HISS predicts that an O vacancy with added NH near the interface of amorphous HfO2 on amorphous In2O3 (5.4 Å into the amorphous HfO2 from interface 1) (remark: one site in one model; a nearby site is lower; a lower state of another sort isn't counted; a lower structure may be missing; the passivant doesn't stay bonded at the defect; includes a wider rearrangement of the stack; an unsure charge correction; its depth differs with its charge; not checked against measurements) has a binding energy E_B relative to the NH radical in vacuum (electron chemical potential at the VBM of amorphous In2O3, positive means bound) of 10.89 eV and a binding energy with respect to the gas-phase NH radical (positive when bound) for a Fermi level in the middle of the amorphous In2O3 band gap of 4.97 eV. r²SCAN predicts that an O vacancy with added NH near the interface of HfO2 on Si(001) (0.3 Å into the amorphous HfO2 from interface 1, the upper (001) face of Si against HfO2) (remark: one site in one model; the defect moves or rebonds away from this site; a nearby site is lower; the passivant doesn't stay bonded at the defect; includes a wider rearrangement of the stack; its depth differs with its charge; not checked against measurements) has an energy released on binding a free NH radical, E_F at the VBM of Si of 6.74 eV.